crystal, space group, system, functional, remark, result
monoclinic HfO2, P21/c, "interstitial Ti, charge +3, spin 1/2, about C1 symmetry, nucleus: Hf with 7 O at 2.02 to 2.27 Å and 1 Ti at 2.69 Å, 2.69 Å from the atom with the most spin", DD-PBE0 on HSE06 geometries, hardly checked against measurements for such a metal; the isotropic part lacks core polarization, Hf-177 isotropic HFCC -4.39 MHz; axial part (A∥ − A_iso)/2 of the ¹⁷⁷Hf hyperfine tensor 2.57 MHz
α-cristobalite SiO2(101) with 4.9 single silanols per nm², -, "Hf atom (in ClH2HfO2; bonded to 2 O and Cl, and to 2 O of the surface) of the adsorbed product of the step O-HfCl2(OH)* + H2O → O-HfCl(OH)2* + HCl (earlier: HfCl4 binds at O-H and loses Cl as HCl, then H2O replaces the grafted group's Cl with OH, releasing HCl), coverage 0.61 per nm²", HSE06 ΔSCF on r²SCAN+rVV10 geometries, "its lab check passed, but had no case like this; its calibration, in a metal, may not carry over; the product may have lower forms; less sure for a transition metal in a compound", binding energy Eb of the hafnium 4f7/2 level with respect to the vacuum level of the surface without adsorbates (calibrated to one measured line) 23.13 eV
InGaZnO4 quenched into the amorphous state at 3 K ps⁻¹, -, "In atom (neighbours O at 2.04, 2.16, 2.19, 2.23, 2.24 and 2.63 Å; nearest metal In at 3.22 Å; 2.28 Å from the defect) at interstitial H (charge +1; as a hydroxyl; nearest metals In at 2.3 Å, Zn at 2.4 Å, Zn at 2.4 Å, Ga at 2.7 Å and In at 2.8 Å)", HSE06 on r²SCAN geometries, "such values missed their lab check, which had only other elements; a learned potential made the glass; includes a lasting rearrangement of the glass", indium-115 quadrupolar coupling C_Q 267 MHz; EFG asymmetry parameter η 0.70
SiH(a) → H(a) + Si(a) dissociation step on the Ru(10-11) facet, -, -, rev-vdW-DF2, not checked against measurements, "energy change of the surface reaction, each species adsorbed on its own -0.35 eV"
"Ti(NMe2)4 adsorbed on bare Si(100), with buckled dimers (p(2×2))", -, "coverage 0.85 per nm², intact", r²SCAN+rVV10, "partly dissociated, with a bond stretched by over 18%", "q_ads (Bader, net) -0.45 e; adsorbate-induced shift of the vacuum level -1.63 eV"